First-principles data

[r2SCAN+rVV10] θ-TaN(0001), with a full layer of NH in the places of the next N, Cl atom (in ClMoO2; bonded to Mo; accepting 2 H bonds from N) of the adsorbed product of the step N-H* + MoO2Cl2 → N-MoO2Cl* + HCl, coverage 1.12 per nm² (remark: an idealized termination; the program warned about the relaxation's electronic state; the product may have lower forms): d_Cl-Mo = 2.32 Å, closest H···acceptor contact distance in hydrogen bonds received from N–H groups = 2.53 Å, vertical position with respect to the top non-H surface atom prior to adsorption = 3.0 Å